Task: estimate the rev-vdW-DF2//r²SCAN+rVV10 result for the reaction N-H* + Ru(dmpd)2 → N-Ru(dmpd)* + Hdmpd (Ru(dmpd)2 = bis(2,4-dimethylpentadienyl)ruthenium) at a full inhibitor layer of acetic acid (bound by AcOH + NH2* → C2H3O2* + NH3; 4.3 per nm²) on amorphous Si3N4, surface groups: 4.3 NH2/nm² + 4.3 NH/nm² (1.16 nm² supercell) (remark: not checked against measurements; a higher saddle may lie on the way; a spectator ligand has slipped on or left its metal; its edge-sharing tetrahedra may be unusually reactive; one patch of a glass that a learned potential made; the slab has a lower form).
Answer: apparent activation energy relative to the separated reactants 2.86 eV, activation energy E_a referenced to the adsorbed state 3.53 eV and inhibitor-induced shift in transition-state energy (inhibited minus uninhibited surface, each at its best site) 2.49 eV

Task: estimate the r²SCAN+rVV10 result for the reaction [C2H3O2]* + HfCp(NMe2)3 → NMe2* + [C2H3O2]Hf(C5H5)(NMe2)2* (HfCp(NMe2)3 = (cyclopentadienyl)tris(dimethylamido)hafnium) at a full inhibitor layer of acetic acid (bound by AcOH → C2H3O2* + ½ H2; 7.4 per nm²) on bare tungsten(110) (1.48 nm² supercell) (remark: not checked against measurements; from a constrained structure, not a true saddle).
Answer: apparent activation energy relative to the separated reactants 7.80 eV and activation energy E_a referenced to the adsorbed state 8.41 eV

Task: estimate the PBE0-D3(BJ) on r²SCAN+rVV10 geometries result for the reaction Si-CH3 + NH3 → Si-NH2 + CH4 of one molecule with one Si-CH3 bond in porous OSG (SiCOH) with CH3/Si = 2/3 (Si27C18O45H54 cell) (minimum encountered when sampling such bonds) (remark: barely checked against measurements; the glass is a bond-switching model; probably about 0.2 eV too low, to judge by coupled cluster on molecules).
Answer: transition state energy E_TS (referenced to the free gas and pristine glass) 1.99 eV

Q: What does HSE06-D3(BJ)//r²SCAN+rVV10 give for the reaction [C2H2N3]* + Mo(CO)6 → [C2H2N3]Mo(CO)5* + CO at a full inhibitor layer of 1,2,4-triazole (bound by triazole + OH* → C2H2N3* + H2O; 3.4 per nm²) on amorphous SiO2 with 4.1 OH per nm² (1.45 nm² cell) (remark: not checked against measurements; an unconfirmed saddle; one patch of a glass that a learned potential made; the slab has a lower form)?
A: The apparent activation energy relative to the separated reactants is 0.84 eV and the activation energy E_a referenced to the adsorbed state is 1.47 eV.

Q: What does PBE0-D3(BJ) on r²SCAN+rVV10 geometries give for the reaction Si-O + HF → Si-F + H-O of one molecule with one Si-O bond in amorphous Si44O66 cell representing SiOₓ at x = 1.5 (for one 1.65 Å bond between the attacked Si (bound to 3 O, 1 Si) and the leaving O (bound to 2 Si, bond angle 136°), selected for a low-energy transition state) (remark: barely checked against measurements; the glass is a bond-switching model; probably about 0.2 eV too low, to judge by coupled cluster on molecules; the highest of 2 saddles)?
A: The transition state energy E_TS (referenced to the free gas and pristine glass) is 0.49 eV and the activation energy relative to the molecule's lowest-energy state next to the bond is 0.83 eV.

Q: What does optB88-vdW//r²SCAN+rVV10 give for the reaction MoO2Cl2 → MoO2Cl* + Cl* at a full inhibitor layer of thiophene (bound by thiophene → C4H3S* + ½ H2; 3.9 per nm²) on clean (100) surface of TiN (1.78 nm² supercell) (remark: not checked against measurements; an unconfirmed saddle; its electronic state is in doubt; other bonds change too)?
A: The apparent activation energy relative to the separated reactants is -1.75 eV and the inhibitor-induced shift in transition-state energy (inhibited minus uninhibited surface, each at its best site) is 1.74 eV.

Q: What does rev-vdW-DF2//r²SCAN+rVV10 give for the reaction Ru(dmbd)(CO)3 → C9H9O3Ru* + H* (by C-H scission; Ru(dmbd)(CO)3 = tricarbonyl(2,3-dimethylbutadiene)ruthenium) at a full inhibitor layer of trimethoxy(propyl)silane (bound by Si(nPr)(OMe)3 → SiC6H15O3* + ½ H2; 1.9 per nm²) on bare Ru(0001) (1.57 nm² cell) (remark: not checked against measurements; an unconfirmed saddle; the inhibitors move aside, over an unknown barrier)?
A: The apparent activation energy relative to the separated reactants is 1.14 eV, the activation energy E_a referenced to the adsorbed state is 1.56 eV and the inhibitor-induced shift in transition-state energy (inhibited minus uninhibited surface, each at its best site) is 4.32 eV.

Q: What does rev-vdW-DF2//r²SCAN+rVV10 give for the reaction MoCp2H2 → C10H11Mo* + H* (by C-H scission; MoCp2H2 = bis(cyclopentadienyl)dihydridomolybdenum) at a full inhibitor layer of butanethiol (bound by BuSH → C4H9S* + ½ H2; 5.9 per nm²), less one molecule per cell, on bare molybdenum(110) (1.54 nm² supercell) (remark: not checked against measurements; the inhibitors move aside, over an unknown barrier; the top may be a constrained point on the way into the layer)?
A: The apparent activation energy relative to the separated reactants is 0.80 eV and the inhibitor-induced shift in transition-state energy (inhibited minus uninhibited surface, each at its best site) is 3.55 eV.

Q: What does HSE06-D3(BJ)//r²SCAN+rVV10 give for the reaction [C3H7O]* + HfCp(NMe2)3 → NMe2* + [C3H7O]Hf(C5H5)(NMe2)2 (HfCp(NMe2)3 = (cyclopentadienyl)tris(dimethylamido)hafnium) at a full inhibitor layer of isopropanol (bound by iPrOH + OH* → C3H7O* + H2O; 5.0 per nm²), less one molecule per cell, on amorphous HfO2 with 6.7 OH/nm² (1.19 nm² supercell) (remark: not checked against measurements; from a constrained structure, not a true saddle; one patch of a glass that a learned potential made)?
A: The apparent activation energy relative to the separated reactants is 3.61 eV and the activation energy E_a referenced to the adsorbed state is 4.36 eV.

Q: What does HSE06-D3(BJ)//r²SCAN+rVV10 give for the reaction O-H* + MoCl5 → O-MoCl4* + HCl at a full inhibitor layer of (dimethylamino)trimethylsilane (bound by SiMe3(NMe2) + H* → SiC3H9* + C2H7N; 2.7 per nm²) on amorphous WO3 slab with a surface OH density of 4.1 per nm², modeling the native oxide on tungsten (1.46 nm² supercell) (remark: not checked against measurements; from a constrained structure, not a true saddle; its electronic state is in doubt; may be too low, as electrons probably enter the slab's coarsely sampled conduction band; one patch of a glass that a learned potential made; the true top may be higher)?
A: The apparent activation energy relative to the separated reactants is 2.00 eV, the activation energy E_a referenced to the adsorbed state is 2.64 eV and the inhibitor-induced shift in transition-state energy (inhibited minus uninhibited surface, each at its best site) is 2.25 eV.

Q: What does ωB97M-V//r²SCAN+rVV10 give for the reaction Ru(tmm)(CO)3 → Ru(tmm)(CO)2* + CO (Ru(tmm)(CO)3 = tricarbonyl(trimethylenemethane)ruthenium) at a full inhibitor layer of acetic acid (bound by AcOH + OH* → C2H3O2* + H2O; 3.9 per nm²) on amorphous Ta2O5 with 4.7 OH/nm² (1.27 nm² supercell) (remark: not checked against measurements; an unconfirmed saddle; one patch of a glass that a learned potential made; the reference layer relaxed to a lower form; the slab has a lower form)?
A: The apparent activation energy relative to the separated reactants is 0.60 eV, the activation energy E_a referenced to the adsorbed state is 1.53 eV and the inhibitor-induced shift in transition-state energy (inhibited minus uninhibited surface, each at its best site) is -0.04 eV.

Q: What does rev-vdW-DF2//r²SCAN+rVV10 give for the reaction [C11H19O2]* + HfCp(NMe2)3 → NMe2* + [C11H19O2]Hf(C5H5)(NMe2)2* (HfCp(NMe2)3 = (cyclopentadienyl)tris(dimethylamido)hafnium) at a full inhibitor layer of 2,2,6,6-tetramethyl-3,5-heptanedione (enol) (bound by Hthd → C11H19O2* + ½ H2; 1.3 per nm²) on bare Cu(111) (1.48 nm² cell) (remark: not checked against measurements; from a constrained structure, not a true saddle; the top may be a constrained point on the way into the layer)?
A: The apparent activation energy relative to the separated reactants is 0.89 eV and the activation energy E_a referenced to the adsorbed state is 1.67 eV.

Task: estimate the PBE0-D3(BJ) on r²SCAN+rVV10 geometries result for the reaction Si-O + NH3 → Si-NH2 + H-O of one molecule with one Si-O bond in Si4O5N2 (amorphous) (single typical site: bond length 1.61 Å, Si under attack with 3 O and 1 N neighbors, departing O with 2 Si neighbors and a bond angle of 149°) (remark: barely checked against measurements; a learned potential made the glass; probably about 0.2 eV too low, to judge by coupled cluster on molecules).
Answer: transition state energy E_TS (referenced to the free gas and pristine glass) 2.64 eV and activation energy relative to the molecule's lowest-energy state next to the bond 2.39 eV

Task: estimate the optB88-vdW//r²SCAN+rVV10 result for the reaction [C4H10O3P]H* + HfCl4 → [C4H10O3P]HfCl3* + HCl at a full inhibitor layer of butylphosphonic acid (bound by BuPO3H2 + OH* → PC4H10O3* + H2O; 3.4 per nm²) on amorphous TiO2 with 4.1 OH/nm² (1.46 nm² supercell) (remark: not checked against measurements; an unconfirmed saddle; one patch of a glass that a learned potential made).
Answer: apparent activation energy relative to the separated reactants -0.75 eV and activation energy E_a referenced to the adsorbed state 0.82 eV

Task: estimate the HSE06-D3(BJ)//r²SCAN+rVV10 result for the reaction [C2H3O2]* + Ru(EtCp)2 → EtCp* + [C2H3O2]Ru(EtCp)* (Ru(EtCp)2 = bis(ethylcyclopentadienyl)ruthenium) at a full inhibitor layer of acetic acid (bound by AcOH + OH* → C2H3O2* + H2O; 5.7 per nm²) on OH-terminated wz-CoO(0001), 5.7 bridge-bonded OH per nm², a model for cobalt's native oxide (1.40 nm² supercell) (remark: not checked against measurements; from a constrained structure, not a true saddle).
Answer: apparent activation energy relative to the separated reactants 4.53 eV and activation energy E_a referenced to the adsorbed state 5.17 eV

Task: estimate the rev-vdW-DF2 on r²SCAN+rVV10 geometries result for the reaction Si-O + H2O → Si-OH + H-O of one molecule with one Si-O bond in MgSiO3 (amorphous) (attack at Si with 4 O nearest neighbors, breaking a typical 1.62 Å bond to O, which has 1 Si and 2 Mg neighbors and bond angles of 98° and 130° with that bond) (remark: barely checked against measurements; a learned potential made the glass; other bonds change too; probably about 0.2 eV too low, to judge by coupled cluster on molecules; the search is unsure in glasses with a metal; the attacked bond doesn't fully break).
Answer: transition state energy E_TS (referenced to the free gas and pristine glass) 1.82 eV